First-principles data

When the (1 0 0) face of orthorhombic CrB (chromium monoboride) [Cmcm] (7.2 Å film) is calculated with PBEsol (remark: doubtful: the cells may be in different spin or electronic states, so their differences needn't come from the stated change), the density of states within about 0.2 eV of the Fermi energy is 0.782 states/eV per atom.

When hexagonal LaPdCd [P-62m] is calculated with r2SCAN+D3(BJ)-ATM+SOC, the volume per atom is 23.6 Å^3/atom.

When a neutral Al interstitial in rhombohedral Ga4Al3As7 [R3] (42-atom cell) is calculated with r²SCAN, the maximum atomic displacement in the host lattice is 0.288 Å.

We ran HSE06 on a 2D form of tetragonal CrPO5 [P4/n] (1 layer) and found that its maximum atom-resolved spin moment is 1.174 μ_B.

We ran HSE06 on Pd substituting for vanadium in L12 VCo3 (1 in 8) and found that its ΔE_sub is 3.34 eV.

When neutral C on the N site in hexagonal CoCN2 (cobalt carbodiimide) [P63/mmc] (32-atom cell) is calculated with r²SCAN, the density of states within about 0.4 eV of the Fermi energy is 0.322 states/eV per atom.

When tetragonal Hf2Ti2BiSb [I4mm] is calculated with PBEsol, the density of states within about 0.4 eV of the Fermi energy is 0.690 states/eV per atom.

We ran MACE-MPA-0 (machine-learned potential) on Pb substituting for Y in orthorhombic YAlO3 (yttrium orthoaluminate) [Pnma] (1 in 8) and found that its ΔE_sub is 7.24 eV.

We ran BEEF-vdW on Al substituting for Ga in trigonal YCoGa [P31m] (1 in 9) (remark: doubtful: it includes the strain energy of another functional's geometry) and found that its ΔE_sub is -0.01 eV.

We ran HSE06 on Sb substituting for Te (site 3 of 3) in Sr2GeTe4 [Ama2] (1 in 16) and found that its calculated energy gap between occupied and unoccupied states is 0.000 eV.

When P substituting for O in rhombohedral LiFeC2O6 [R-3] (1 in 24) is calculated with r²SCAN (remark: not the ground state), the total spin magnetic moment of the cell is 17 μ_B and the maximum atom-resolved spin moment is 4.052 μ_B.

We ran PBEsol on monoclinic WTa4Nb2 [Cm] and found that its enthalpy of formation is -0.02 eV per atom.